Task: estimate the r2SCAN+rVV10 result for asymmetric-dimer Si0.5Ge0.5(100)-p(2×2) dosed from the pristine state to 9.8 adsorbed Cl per nm² (1.23 nm² cell) (remark: a rebuilt layer, which a real surface needn't reach; one random arrangement of the alloy).
Answer: mean Bader charge before the modification (lifted surface Si bonded to 3 Cl of the added atoms) 0.12 e and mean Bader charge after the modification (lifted surface Si bonded to 3 Cl of the added atoms) 2.26 e

Q: What does r2SCAN+rVV10 give for initially clean Rh(100) after adsorption of 13.9 Cl atoms per nm² (1.15 nm² cell) (remark: a rebuilt layer, which a real surface needn't reach; its electronic state is in doubt; r2SCAN+rVV10's magnetism here may be an artefact)?
A: The mean Bader charge before the modification (surface Rh bonded to 2 Cl of the added atoms) is -0.04 e, the mean Bader charge after the modification (surface Rh bonded to 2 Cl of the added atoms) is 0.26 e, the mean length of the intact back bonds to Rh before the modification (surface Rh bonded to 2 Cl of the added atoms) is 2.648 Å and the mean length of the intact back bonds to Rh after the modification (surface Rh bonded to 2 Cl of the added atoms) is 2.671 Å.

Q: What does r2SCAN+rVV10 give for GaN(10-10), with one OH on each top Ga and one H on each top N, after adsorbing 8.1 HF per nm² (0.99 nm² cell) (remark: a rebuilt layer, which a real surface needn't reach)?
A: The mean Bader charge before the modification (lifted surface N bonded to 2 H of the added atoms) is -1.51 e and the mean Bader charge after the modification (lifted surface N bonded to 2 H of the added atoms) is -1.15 e.

Q: What does r2SCAN+rVV10 give for a slab of AlN(0001) passivated with NH2 on ¾ of its uppermost Al atoms and NH3 on the remaining ¼, at an added HF coverage of 2.0 per nm² (1.00 nm² cell) (remark: the polar slab has an unscreened field)?
A: The mean Bader charge before the modification (surface Al bonded to 1 F of the added atoms) is 2.50 e, the mean Bader charge after the modification (surface Al bonded to 1 F of the added atoms) is 2.53 e, the mean length of the intact back bonds to N before the modification (surface Al bonded to 1 F of the added atoms) is 1.886 Å and the mean length of the intact back bonds to N after the modification (surface Al bonded to 1 F of the added atoms) is 1.878 Å.

Q: What does r2SCAN+rVV10 give for hydroxylated, reconstructed tetragonal SrTiO3(001) with a SrO termination, twofold Sr-bridging OH and lattice OH, following replacement of 0.8 OH per nm² by F (1.21 nm² cell)?
A: The mean Bader charge before the modification (surface Sr bonded to 1 F of the added atoms) is 1.63 e, the mean Bader charge after the modification (surface Sr bonded to 1 F of the added atoms) is 1.64 e, the mean length of the intact back bonds to O before the modification (surface Sr bonded to 1 F of the added atoms) is 2.613 Å and the mean length of the intact back bonds to O after the modification (surface Sr bonded to 1 F of the added atoms) is 2.612 Å.